First-principles data

Crystal  Symmetry  System  Theory  Ionisation energy by HSE06 at the most stable face [eV]  Electron affinity by HSE06 [eV]
KLiO  P6₃/mmc  (10-11) face  HSE06, as a correction to r2SCAN  2.62  -1.57